crystal, symmetry, case, method, remark, result
NNb, "P-6m2, no. 187", "Y diffusing by the vacancy mechanism, substituting for Nb, as a complex with a vacant Nb site", DFT (r2SCAN), not checked against measurements; activation energies built on it missed their lab check, "Em in the (001) plane 3.09 eV; upper bound on the barrier to 3D long-range migration, Em 3.40 eV; highest transition-state energy among the impurity hops, referenced to the ground-state impurity–vacancy complex 1.56 eV"
MoN, "Pnma, no. 62", "Os diffusing by the vacancy mechanism, replacing molybdenum, paired with a molybdenum vacancy, with b < c < a", PBEsol on r2SCAN geometries, "not checked against measurements; the perfect host can distort, which makes this less sure; activation energies built on it missed their lab check", "activation energy for migration in the [100] direction 3.31 eV; upper bound on the barrier to 3D long-range migration, Em 3.31 eV; highest transition-state energy among the impurity hops, referenced to the ground-state impurity–vacancy complex 1.77 eV"
NV, "P-6m2, no. 187", "Pd diffusing by the vacancy mechanism, substituting for V, as a complex with a vacant V site", optB86b-vdW on r2SCAN geometries, not checked against measurements; a structure wasn't relaxed in its final electronic state; activation energies built on it missed their lab check, "Em in the (001) plane 3.09 eV; upper bound on the barrier to 3D long-range migration, Em 3.09 eV"
Al3Ti, "I4/mmm, no. 139", "Sc diffusing by the vacancy mechanism, substituting for Al, as a complex with a vacant Al site", PBEsol on r2SCAN geometries, not checked against measurements; an upper bound; activation energies built on it missed their lab check, "Em in the (001) plane 1.72 eV; upper bound on the barrier to 3D long-range migration, Em 2.33 eV; highest transition-state energy among the impurity hops, referenced to the ground-state impurity–vacancy complex 0.82 eV"